Calculated properties

## Ba2CaS3 (P-3m1), on the lattice of Ba2SrS3
LDA results
calculated direct band gap: 2.207 eV

## MgSc2HfO6 (R3)
SCAN results
calculated direct band gap: 5.181 eV

## Ag₂CdZn₃Ga₂S₈ (P1, no. 1), external pressure of 4 GPa
revTPSS results
calculated direct band gap: 1.761 eV

## Na₂AuGaF₆ (C2/m, no. 12)
HSE06 results
calculated direct band gap: 4.617 eV